Computed values

intermediate state in In-N bond cleavage by HF$_{2}$⁻(aq) in InN represented by the cluster In(NH$_{2}$)$_{2}$(NH$_{3}$)-NHIn(NH$_{2}$)$_{2}$(NH$_{3}$), 3 further explicit waters, etchant at 1 mol/L, a path on which the metal first binds the new group; at this point: with the bond whole and a new group other than water on the metal
functional: B3LYP-D4/C-PCM
In-N distance (bond to the leaving group): 2.249 Å